Simulation summary

Crystal  Space group  Method  Result  lab value
H1 O2 Rh1  Pmn2_1  r2SCAN+D4  formation energy per atom -1.0 eV/atom  -
Al1 O4 V1  P2_1/c  r2SCAN  average volume per atom 16 Å^3/atom  -
YCo5  P6/mmm  r2SCAN  ρ 7.74 g cm⁻³; formation energy ΔEcp relative to the most competing phases 23 meV/atom; atomization energy per atom 4.68 eV/atom; density of states at the Fermi level 1.35 per eV per atom  density = 7.618 g/cm³ (CaCu5 type, X-ray density)
Ga2 Os1 Y1  P6_3/mmc  r2SCAN  ρ 9.14 g cm⁻³; atomization energy per atom 4.89 eV/atom; density of states at the Fermi level 0.60 per eV per atom  -
Ga2P3O9F3  P1  PBE  formation energy per atom -2.2 eV/atom  -
Fe2 O6 W1  I4_1/amd  PBE  formation energy per atom -1.7 eV/atom  -
Ba2 La2 O12 W2 Zn1  R-3  r2SCAN  ρ 7.60 g cm⁻³; formation energy ΔEcp relative to the most competing phases 4 meV/atom; atomization energy per atom 6.31 eV/atom  -
SnTe  R3m  optB86b-vdW  total magnetic moment per atom 0.0 μB/atom  -